Simulation summary

At the DFT-HSE06 level, SrMnF4 [Cmc21, #36] shows a max. abs. magnetic moment per Mn atom (within atomic spheres) of 4.20 Bohr magnetons.
According to r2SCAN+rVV10 shifted to the HSE06 gap, C8H12I2 [C2/c, #15] has a direct absorption edge (α = 1 μm⁻¹) of 4.20 eV, a computed onset–gap separation (E_onset − E_gap) of 0.12 eV, a direct absorption edge (α = 10 μm⁻¹) of 4.26 eV, a direct optical absorption coefficient α at λ = 589 nm of 0.00 per μm and a maximum theoretical PV efficiency for a 0.5-micrometer-thick absorber (direct absorption only) of 0.0 %.
At the DFT-r2SCAN level, Hf6Al6N [Fd-3m] shows a Re ε_r at 633 nm wavelength of 5.6 and an imaginary part of the dielectric function at 633 nm of 19.
At the DFT-r2SCAN level, BaRh2Si9 [C2/c] shows a ΔE(VB1–VB2) of 0.04 eV.
According to DFT-HSE06, jarlite-type Na2Sr7Al6F34 has a computed minimum vertical gap between the valence and conduction bands of 9.53 eV and a computed E_g^SOC of 9.53 eV.
At the r2SCAN+U level, Ag3Fe(AsO4)2 [C2/m, #12] shows an electron effective mass of 0.37 m_e.
According to DFT-HSE06, CsPb2IF4 [P4/mmm, #123] has a computed energy gap of 3.2 eV.
According to r2SCAN+rVV10, Y6MgTe8 [Fm-3m] has a compression modulus of 59 GPa.